Calculated properties

r2SCAN meta-GGA gives Y3Rh2Ge3 (Cmcm) a worst-axis resistivity scaling figure of merit ρ$_0$ × λ of 41.5 ×10⁻¹⁶ Ω m².

r2SCAN+rVV10 predicts that C$_{20}$H$_{13}$IO$_2$S (P-1) has a formation energy from the elements of -0.01 eV per atom.

r2SCAN+rVV10 predicts that Cs$_2$Na$_2$ZrTe$_4$ (C222) has a mean Bader charge on cesium atoms of 0.81 e, a mean Bader charge on sodium atoms of 0.82 e, a mean Bader charge on zirconium atoms of 1.68 e and a mean Bader charge on tellurium atoms of -1.23 e.

r2SCAN meta-GGA predicts that Sc$_2$Ru$_2$Ga (Immm) has a calculated energy gap of 0.00 eV.

r2SCAN meta-GGA gives Sc$_2$Pt$_3$Zn$_2$ (C2/m) an electron occupation of the 3d subshell per scandium atom of 1.9, an occupied Sc 3d band center relative to the Fermi level of -2.86 eV, an electron occupation of the 5d subshell per platinum atom of 9.1, an occupied Pt 5d band center relative to the Fermi level of -3.58 eV, an electron occupation of the 3d subshell per zinc atom of 10 and an occupied Zn 3d band center relative to the Fermi level of -7.40 eV.

r2SCAN meta-GGA gives V$_3$Fe (P4/mmm) a V/N of 12.6 Å^3/atom.

r2SCAN meta-GGA gives MnRh$_3$In$_2$ (P-3m1) a NN Rh–In separation of 2.69 angstrom and a NN Mn–Rh separation of 2.73 angstrom.

r2SCAN meta-GGA gives Sc12Co5Zn (Immm) a density of electronic states at ε$_F$ of 0.81 per eV per atom.